Simulation summary

At the r²SCAN level, Sc5BiSe4 (Immm) shows a shear modulus of 42.9 GPa, a Young's modulus of 109 GPa, a Poisson's coefficient ν of 0.27, a calculated density of 5.73 g/cm3, a modulus of hydrostatic compression of 80.9 GPa and an elastic anisotropy index Aᵁ of 1.6.
According to r²SCAN, Hf4CoRu3 (Pmmm) has a shear modulus of 92.8 GPa, a Young's modulus of 240 GPa, a Poisson's coefficient ν of 0.29, a calculated density of 13.4 g/cm3, a modulus of hydrostatic compression of 191 GPa and an elastic anisotropy index Aᵁ of 0.12.
At the r²SCAN level, Ir4NiCa2P3 (P-4m2) shows a shear modulus of 60.2 GPa, a Young's modulus of 163 GPa, a Poisson's coefficient ν of 0.35, a calculated density of 10.4 g/cm3, a modulus of hydrostatic compression of 183 GPa and an elastic anisotropy index Aᵁ of 0.64.
According to r²SCAN, Nd2MgGe2 (P4/mbm) has a shear modulus of 52.6 GPa, a Young's modulus of 126 GPa, a Poisson's coefficient ν of 0.20, a calculated density of 6.22 g/cm3, a modulus of hydrostatic compression of 70.5 GPa and an elastic anisotropy index Aᵁ of 0.65.
According to r²SCAN, NbHfB3 (Cmcm) has a shear modulus of 231 GPa, a Young's modulus of 537 GPa, a Poisson's coefficient ν of 0.16, a calculated density of 9.62 g/cm3, a modulus of hydrostatic compression of 264 GPa and an elastic anisotropy index Aᵁ of 0.11.
At the r²SCAN level, LuPdZn (P-62m) shows a shear modulus of 26.5 GPa, a Young's modulus of 73.2 GPa, a Poisson's coefficient ν of 0.38, a calculated density of 10.3 g/cm3, a modulus of hydrostatic compression of 104 GPa and an elastic anisotropy index Aᵁ of 0.57.
According to r²SCAN, NbMgLa2O6 (R-3) has a shear modulus of 72.1 GPa, a Young's modulus of 188 GPa, a Poisson's coefficient ν of 0.30, a calculated density of 6.40 g/cm3, a modulus of hydrostatic compression of 159 GPa and an elastic anisotropy index Aᵁ of 0.26.
According to r²SCAN, MnZnS2 (P3m1) has a shear modulus of 25.0 GPa, a Young's modulus of 66.9 GPa, a Poisson's coefficient ν of 0.34, a calculated density of 3.73 g/cm3, a modulus of hydrostatic compression of 68.0 GPa and an elastic anisotropy index Aᵁ of 0.22.
At the r²SCAN level, IrZr3Sc3Te2 (P-62m) shows a shear modulus of 49.8 GPa, a Young's modulus of 128 GPa, a Poisson's coefficient ν of 0.28, a calculated density of 7.15 g/cm3, a modulus of hydrostatic compression of 97.1 GPa and an elastic anisotropy index Aᵁ of 0.31.
According to r²SCAN, TiHf3 (P6_3/mmc) has a shear modulus of 58.4 GPa, a Young's modulus of 149 GPa, a Poisson's coefficient ν of 0.28, a calculated density of 11.5 g/cm3, a modulus of hydrostatic compression of 111 GPa and an elastic anisotropy index Aᵁ of 0.01.
According to r²SCAN, Ga4CuPt2Sr (R-3m) has a shear modulus of 23.7 GPa, a Young's modulus of 64.9 GPa, a Poisson's coefficient ν of 0.37, a calculated density of 9.34 g/cm3, a modulus of hydrostatic compression of 77.9 GPa and an elastic anisotropy index Aᵁ of 9.4.
At the r²SCAN level, Sc10Sb3Te3 (P-62m) shows a shear modulus of 40.9 GPa, a Young's modulus of 104 GPa, a Poisson's coefficient ν of 0.27, a calculated density of 5.45 g/cm3, a modulus of hydrostatic compression of 76.9 GPa and an elastic anisotropy index Aᵁ of 0.26.